Calculated properties

At the r2SCAN level, oxygen-doped 4H-SiC (P6_3mc) containing 1.3×10²¹ cm⁻³ of substitutional O_Si (2.78% of that sublattice) (periodic array of neutral dopants, site beside 4 C (hexagonal), at the undoped r2SCAN lattice, site symmetry m) (remark: not checked against measurements; another form is close in energy, and other methods may prefer it) shows an average bond length around O of 1.998 Å, a smallest first-neighbour distance around oxygen of 1.549 Å, a length of the longest bond between oxygen and its nearest neighbours of 2.447 Å, an off-centre displacement of oxygen of 0.46 Å, a net magnetic moment per dopant of 2 μB and a mean undoped-host bond length at the substitution site of 1.888 Å.
At the r2SCAN+rVV10 level, 2H-MoTe2 (P63/mmc) with O on 6.25% of the Te sites (1.6×10²¹ cm⁻³) (bulk layered crystal, periodic array of neutral dopants, at the undoped r2SCAN+rVV10 lattice, site symmetry 3m) (remark: not checked against measurements) shows an average bond length around O of 2.085 Å, an off-centre displacement of oxygen of 0.82 Å and a mean undoped-host bond length at the substitution site of 2.722 Å.